Within r2SCAN molecular dynamics, a lattice Mo atom given an initial recoil energy in MoS2 (molybdenum(IV) sulfide) (2H polytype (6 S neighbours), 150-atom box at 0 K on the r2SCAN+rVV10 lattice, knock-on aimed ~3° off one bond and away from its partner, 42° from head-on at a bonded neighbour, 47° from the c axis, clearing the S atom 3.8 Å ahead by 1.3 Å) (remark: not checked against measurements; from the kinematics of one head-on collision with a free atom) is found to have a minimum hydrogen ion kinetic energy to reach the recoil threshold for any stable defect of 632 eV, a minimum helium ion kinetic energy to reach the recoil threshold for any stable defect of 169 eV, a minimum boron ion kinetic energy to reach the recoil threshold for any stable defect of 71.4 eV, a minimum fluorine ion kinetic energy to reach the recoil threshold for any stable defect of 47.1 eV, a minimum argon ion kinetic energy to reach the recoil threshold for any stable defect of 31.3 eV and a minimum arsenic ion kinetic energy to reach the recoil threshold for any stable defect of 26.4 eV.
A lattice O atom given an initial recoil energy in InGaZnO4 (indium gallium zinc oxide) (layered, Ga/Zn-ordered structure, axes b < a < c, bonded to 2 Ga and 2 Zn, 182-atom cell at 0 K, kicked about 3° off the line of one of its bonds, towards that neighbour, 3° from pointing at a bonded neighbour, 82° from the c axis, on a line that passes 0.1 Å from the Ga atom 1.9 Å ahead) was studied in r2SCAN molecular dynamics (remark: this method missed its lab check in oxides; may be off, as a trajectory didn't conserve energy well; from the kinematics of one head-on collision with a free atom), where its minimum hydrogen ion kinetic energy to reach the recoil threshold for any stable defect equals 153 eV, its minimum helium ion kinetic energy to reach the recoil threshold for any stable defect equals 53.4 eV, its minimum boron ion kinetic energy to reach the recoil threshold for any stable defect equals 35.5 eV, its minimum fluorine ion kinetic energy to reach the recoil threshold for any stable defect equals 34.5 eV, its minimum argon ion kinetic energy to reach the recoil threshold for any stable defect equals 41.9 eV and its minimum arsenic ion kinetic energy to reach the recoil threshold for any stable defect equals 59.0 eV.